{"formula": "cubic BN (boron nitride)", "sg": "F-43m, no. 216", "case": "Na_B defect, charge +1, 3 unpaired electrons, no free-carrier scattering, 1e20 defects/cm³", "xc": "PBEsol (partly with r²SCAN force constants) + T-matrix and Boltzmann transport", "remark": "the same calculation in r2SCAN missed its lab check on dopants that give free carriers; the defect's scattering is probably a little low; leaves out scattering by the defect's spin or reorientation; from a small supercell, whose images affect the defect strongly", "decrease in the lattice contribution to the thermal conductivity at 300 K [%]": 61, "1/κ_defective − 1/κ_pristine at 300 K [m K/kW]": 1.8}
{"formula": "cleavage of fluorine from surface-bound SiF2CH3, with SiFCH3 and F both staying adsorbed, on tetragonal WSi2(112) terminated by silicon", "xc": "rev-vdW-DF2", "remark": "this method missed its lab check; no saddle, as the path falls straight to the products", "energy barrier of the proposed pathway from the adsorbed reactant [eV]": 0.28}
{"formula": "monoclinic hafnia", "sg": "P2_1/c, no. 14", "case": "In_Hf defect, charge +1, spin 1, about C1 symmetry", "xc": "PBEsol on HSE06 geometries", "remark": "a lower, rearranged state exists", "combined contribution of all hafnium atoms to the net spin magnetisation [electrons]": -0.06, "combined contribution of all indium atoms to the net spin magnetisation [electrons]": 0.00, "combined contribution of all oxygen atoms to the net spin magnetisation [electrons]": 2.06}
{"formula": "amorphous 2:2:1 indium-gallium-zinc oxide", "case": "O atom (bonded to 2 Ga and 1 Zn; 3.13 Å from the defect) at interstitial H (charge +1; as a hydroxyl; nearest metals Ga at 2.4 Å, In at 2.5 Å, Zn at 2.8 Å, Ga at 2.9 Å and In at 3.4 Å)", "xc": "LAK on r²SCAN geometries", "remark": "such values missed their lab check; a learned potential made the glass", "¹⁷O quadrupolar coupling constant C_Q [MHz]": 4.99}
{"formula": "aqueous cleavage of the Ge-O bond of Ge(GeH3)3-OGeH3 (a cluster model of germanium's native oxide) by OH⁻", "case": "3 further explicit waters, etchant at 1 mol/L, associative path", "xc": "LC-ωPBE-D3(BJ)/SMD//B3LYP-D4", "remark": "this method missed its lab check", "Gibbs energy change ΔG for forming the prereaction complex from the separated reactants at 25 °C [kJ/mol]": 30.1, "G_rel of the Ge–O bond-forming, H-transfer transition state TS1 (25 °C, zero at separated reactants) [kJ/mol]": 38.3, "ΔG_IM relative to the sum of the isolated reactants (adduct intermediate, T = 25 °C) [kJ/mol]": 37.5, "relative Gibbs energy of the post-reaction complex (25 °C, separated reactants as zero) [kJ/mol]": 20.7}
{"formula": "zincblende gallium(III) arsenide", "sg": "F-43m, no. 216", "case": "Au_Ga defect, charge -2, no free-carrier scattering, 1e20 defects/cm³", "xc": "r²SCAN + T-matrix and Boltzmann transport", "remark": "this method missed its lab check on dopants that give free carriers; the defect's scattering is probably a little low", "mean defect-induced phonon scattering rate at 0.5 THz [ns⁻¹]": 0.081, "mean defect-induced phonon scattering rate at 1 THz [ns⁻¹]": 12, "mean defect-induced phonon scattering rate at 1.5 THz [ns⁻¹]": 38, "mean defect-induced phonon scattering rate at 2 THz [ns⁻¹]": 40, "mean defect-induced phonon scattering rate at 3 THz [ns⁻¹]": 63, "mean defect-induced phonon scattering rate at 4 THz [ns⁻¹]": 16}
{"formula": "4-formula-unit SrTiO3 perovskite supercell with 1 Ba substituted for Sr", "case": "(001) film at -1% biaxial strain, space group P4mm", "xc": "r²SCAN+rVV10", "remark": "not checked against measurements; for one orientation of the dopants", "calculated band-gap energy [eV]": 2.28}
{"formula": "H3PO4-assisted Si(NH2)2F-NHSiH3 + H2O reaction (aqueous Si–N cleavage, silicon nitride cluster model)", "case": "3 further explicit waters, etchant at 1 mol/L, associative path", "xc": "ωB97M-V/SMD//B3LYP-D4", "remark": "this method missed its lab check", "electronic complexation energy (reactant complex minus separated reactants) [kJ/mol]": -55.6, "electronic energy of the first saddle point (Si–O bond formation) measured from the separated reactants [kJ/mol]": -57.6, "ΔE_el (separated reactants → INT1 adduct) [kJ/mol]": -98.0, "second-step (2 H transfers) transition-state electronic energy relative to the reactants at infinite separation [kJ/mol]": -77.3, "relative electronic energy of the second intermediate (adduct, separated reactants set to zero) [kJ/mol]": -142.1, "electronic energy of TS3 (Si–O bond formation) relative to separated reactants [kJ/mol]": -113.6}
{"formula": "gas-phase reaction SeHMe → Se + CH4", "xc": "CCSD(T)//PBE0-D3(BJ)", "remark": "not checked against measurements", "reaction enthalpy at 298 K [kJ/mol]": 137.3}
{"formula": "amorphous In-Ga-Zn oxide (In:Ga:Zn = 1:3:2)", "case": "Zn atom (bonded to 4 O; 3.70 Å from the defect) at an O vacancy holding one H (charge +1; as H on metal; the missing O was bonded to 1 In, 1 Ga and 1 Zn; nearest metals Zn at 1.7 Å, Ga at 2.0 Å, In at 2.6 Å, Ga at 3.1 Å and Ga at 3.2 Å)", "xc": "r2SCAN", "remark": "such values missed their lab check; a learned potential made the glass", "⁶⁷Zn quadrupole coupling constant (C_Q) [MHz]": 17.9, "quadrupole asymmetry parameter η": 0.60}
{"formula": "orthorhombic Ga9Lu3Pd2", "sg": "Immm, no. 71", "case": "r2SCAN structure, axes a < b < c", "xc": "r²SCAN + SOC + Boltzmann transport with a constant mean free path", "remark": "the same calculation in r2SCAN missed its lab check; a component's sign depends on the scattering that is assumed", "ordinary low-field Hall coefficient R_H for B ∥ a at 295 K (negative for electrons) [×10⁻¹⁰ m³/C]": 5.61, "ordinary R_H (B ∥ b, B → 0, 295 K) [×10⁻¹⁰ m³/C]": -2.23, "ordinary part of the weak-field Hall coefficient at 295 K for H//c (R_H < 0 if electron-like) [×10⁻¹⁰ m³/C]": 0.969, "directional mean of the ordinary Hall coefficient for ω_cτ ≪ 1 at 295 K (R_H < 0 for electrons) [×10⁻¹⁰ m³/C]": 1.45}
{"formula": "Tl", "sg": "Im-3m", "case": "r2SCAN structure", "xc": "LAK", "remark": "the lattice has imaginary phonons at 295 K in one or more functionals", "G/A (ballistic) across (001) [×10¹⁵ S/m²]": 0.735, "G/A (ballistic) across (110) [×10¹⁵ S/m²]": 0.782, "G/A (ballistic) across (111) [×10¹⁵ S/m²]": 0.743}